Computed values

crystal, case, theory, remark, peak cross-section of the O K-edge absorption (1st of 3 peaks) [Mb], peak cross-section of the O K-edge absorption (2nd of 3 peaks) [Mb], peak cross-section of the O K-edge absorption (3rd of 3 peaks) [Mb]
In-Zn-O in the amorphous phase (In:Zn at. ratio 1:1), "O atom (neighbours Zn at 1.92 Å (which has 4 O), In at 2.15 Å (6 O), In at 2.18 Å (6 O), In at 2.26 Å (6 O)), defect-free, melt-quenched sample 4, broadened by 1 eV, energy scale aligned to the experimental peak of ZnO", r2SCAN with a full core hole, not checked against measurements; a learned potential made the glass, 1.01, 0.66, 0.39